Calculated properties

Ge3Si2C in P3m1, shear strain of +4.5% between the [11-20] and [0001] directions
functional: AM05
calculated energy gap: 0.00 eV